* gaseous CoCp(CO)(NH3), name: ammine(carbonyl)(cyclopentadienyl)cobalt: r2SCAN-D4//ωB97X-D3(BJ) (remark: not checked against measurements; a ground state's spin is unsure) IP_vert 6.13 eV, adiabatic ionization energy (AIE) 5.73 eV, adiabatic electron affinity (AEA) with the anion as a loose complex of fragments 0.80 eV
* H-covered Si$_{0.5}$Ge$_{0.5}$(100)-(2×1) in which both atoms of every dimer carry one H each, reaction BuSH → SBu* + H* (by S-H scission, opening one of the surface's Si-Ge bonds; BuSH = butanethiol), in-plane cell area 1.22 nm², pressure of the gas 10 Pa: transition-state theory on HSE06-D3(BJ)//r2SCAN+rVV10 (remark: r2SCAN+rVV10 missed its lab check on sticking probabilities; a higher saddle may lie on the way; one random arrangement of the alloy; the product can fall back, so it assumes a further step that takes 1 s; the saddle covers only part of the step) log10(net TOF / s⁻¹) at 150 °C, without competing reactions -9.7, log10(net TOF / s⁻¹) at 250 °C, without competing reactions -8.1, log10(net TOF / s⁻¹) at 350 °C, without competing reactions -7.6, log10(net TOF / s⁻¹) at 450 °C, without competing reactions -8.3
* amorphous mixed oxide of indium, gallium and zinc in the atomic proportions 2:1:1, Ga atom (bonded to 4 O at 1.83 to 1.90 Å) (the higher in coupling of 2 such), non-defective cell, melt-quench realization 7: r2SCAN meta-GGA (remark: such values missed their lab check; a learned potential made the glass) C_Q (e²qQ/h) of ⁷¹Ga 19.2 MHz, asymmetry parameter η of the electric field gradient tensor 0.64
* gas-phase dipolar dissociation e⁻ + MoO$_{2}$Cl(NH$_{2}$) → MoO$_{2}$Cl⁻ + NH$_{2}$⁺ + e⁻: CCSD(T)//ωB97X-D3(BJ) (remark: not checked against measurements; some of this molecule's thresholds have a large triples correction; a ground state's spin is unsure) 0 K thermochemical limit for the reaction 12.65 eV